Computed values

Sc2Co3Ni (space group No. 166)
functional: r2SCAN meta-GGA
heat of formation: -0.34 eV/atom